First-principles data

[r2SCAN+rVV10] Cl-terminated Si(111) surface, one Cl atop each top Si atom, after F substitution of 5.2 Cl nm⁻², cell area 1.15 nm²: ⟨q_Bader⟩ before modification, surface Si sites taking up 1 added F = 0.71 e, avg. Bader partial charge, surface Si carrying 1 added F, after modification = 0.88 e, ⟨d(Si–Si)⟩ of the intact back bonds before modification for surface Si bonded to 1 of the added F atoms = 2.349 Å, average backbond length to Si after the modification for surface Si bound to 1 of the added F (intact backbonds only) = 2.347 Å
[RPBE] W2CoB2 (space group Immm) (remark: not checked against measurements): ρλ along the a axis at constant λ = 10.9 ×10⁻¹⁶ Ω m², ρλ along the b axis at constant λ = 8.87 ×10⁻¹⁶ Ω m², resistivity–mean free path product for transport along c, constant-λ approximation = 15.4 ×10⁻¹⁶ Ω m², ρλ averaged over directions at constant λ = 11.1 ×10⁻¹⁶ Ω m²
[PBE0-D3(BJ)//ωB97X-D3(BJ)] gas-phase reaction Ti(N(CH3)2)4 + C6H5OH → Ti(OC6H5)(N(CH3)2)3 + HN(CH3)2, second reactant: a molecular model of a phenolic hydroxyl; surface modeled: an oxidised carbon mask, or a resist (remark: not checked against measurements): enthalpy of reaction at 298 K = -73.4 kJ mol⁻¹
[HSE06 on r2SCAN+rVV10 geometries] cation-deficient wurtzite ZnO with 2.08% of cation sites vacant to compensate Ti on 2.08% of cation sites, stress-free, single Zn46TiO48 special quasirandom structure, lowest-barrier path found without constraints for polarization reversal in 48 formula units (remark: not checked against measurements): polarization switching barrier = 47.1 meV per formula unit
[HSE06 on r2SCAN geometries] amorphous In-Zn oxide (In:Zn = 2:1), Zn atom (neighbours O at 1.94, 2.01, 2.02 and 2.07 Å; H at 1.72 Å; nearest metal Zn at 2.99 Å; 1.72 Å from the defect) at interstitial H (charge 0; as H on metal; nearest metals Zn at 1.7 Å, Zn at 2.4 Å, In at 2.8 Å, In at 3.1 Å and Zn at 3.2 Å) (remark: a learned potential made the glass; the structure isn't a minimum in HSE06; the isotropic part lacks core polarization; this form is never the stable one in HSE06): isotropic HFCC of ⁶⁷Zn = -23.5 MHz, principal ⁶⁷Zn HFCC (smallest in magnitude) = -4.9 MHz, ⁶⁷Zn hyperfine principal value (intermediate in magnitude) = -27.7 MHz, ⁶⁷Zn hyperfine tensor eigenvalue of greatest magnitude = -38.0 MHz
[r2SCAN+rVV10] iPrOH adsorbed on amorphous InGaZnO4 with 6.9 OH per nm², molecular adsorption, coverage 0.86 nm⁻² (remark: not checked against measurements; one small patch, and a learned potential made the glass; the surface is metastable, as it has a lower form): ΔE_ads (negative means binding) = -1.14 eV
[r2SCAN+rVV10] 1-methoxy-2-methyl-2-propanol adsorbed on bare Cu(111), coverage 1.14 per nm², intact: E_def,surf = 0.04 eV, deformation energy of the adsorbate = 0.03 eV, interaction term of the adsorption energy, with adsorbate and surface in their deformed geometries = -0.98 eV, nonlocal dispersion contribution to the adsorption energy = -0.50 eV
[ωB97M-V//ωB97X-D3(BJ)] intermediate complex in the gas-phase protolytic reaction between TiBr4 and N2H4 forming Ti(NH2NH)Br3 and HBr, on the singlet surface, old H-N bond retained and new Ti-N bond formed, other reacting bonds absent (remark: not checked against measurements): enthalpy relative to the separated reactants at 298 K = -4.5 kJ mol⁻¹
[r2SCAN ΔSCF on r2SCAN+rVV10 geometries] α-Al2O3 (0001) (hydroxylated, bridging OH: 15.3 nm⁻²), C atom (in C8H10O2Ru; bonded to 3 C and Ru; one of 2 alike) of the adsorbed product of the step Ru(dmbd)(CO)3 → Ru(dmbd)(CO)2* + CO (dmbd = 2,3-dimethylbutadiene), adsorbed at an areal density of 0.73/nm² (remark: not checked against measurements; the product may have lower forms): core-level C 1s binding-energy shift (relative to C bonded to 3 C and Ru in gaseous Ru(dmbd)(CO)3) = -1.18 eV, initial-state part of the C 1s shift (relative to C bonded to 3 C and Ru in gaseous Ru(dmbd)(CO)3) = -0.46 eV, final-state (screening) part of the C 1s shift (relative to C bonded to 3 C and Ru in gaseous Ru(dmbd)(CO)3) = -0.72 eV
[DD-PBE0 on HSE06 geometries] monoclinic Ga2O3, N interstitial (N(i)), charge +2, spin 1/2, about C1 symmetry, nucleus: Ga with 3 O at 1.79 to 1.82 Å and 1 N at 1.98 Å, 1.98 Å from the atom with the most spin (remark: the isotropic part lacks core polarization): isotropic hf interaction constant a of ⁶⁹Ga = -40.8 MHz, axial hyperfine coupling constant b of ⁶⁹Ga (with A∥ = a + 2b) = -2.69 MHz
[r2SCAN] GaAs (F-43m) with Be on 6.25% of the Ga sites (1.4×10²¹ cm⁻³), periodic array of neutral dopants, at the undoped r2SCAN lattice, no spin-orbit coupling (remark: the same calculation in HSE06 missed its lab check): Moss–Burstein shift from rigid-band doping of the pure host to the same hole concentration = 0.641 eV, optical mass m_opt of the pristine host in the rigid-band approximation (RBA) at equivalent hole doping = 0.435 m₀, unscreened plasma energy of the undoped host in the rigid-band approximation at the same hole concentration = 2.09 eV
[binary-encounter-Bethe (BEB) theory on Hartree-Fock orbitals with an ωB97M-V threshold] gaseous RhCl2(NH2), name: amidodichlororhodium (remark: not checked against measurements; Hartree-Fock's electronic state may differ from DFT's; a ground state's spin is unsure): ionization rate constant K_iz for Maxwellian electrons at T_e = 2 eV = 3e-16 m³/s, ionization rate constant K_iz for Maxwellian electrons at T_e = 3 eV = 2.5e-15 m³/s, ionization rate constant K_iz for Maxwellian electrons at T_e = 5 eV = 1.7e-14 m³/s, ionization rate constant K_iz for Maxwellian electrons at T_e = 10 eV = 9e-14 m³/s